At the PET-OMat-S (machine-learned potential) level, Ca at the Na position (12-fold site) in Na2Ge3P3 [P-1] (site fraction 1/8) shows a substitutional energy of -0.96 eV. According to HSE06 hybrid DFT, a (010) slab of TaRh2 [Cmmm] (11.9 Å thick layer) has a theoretical band gap of 0.00 eV.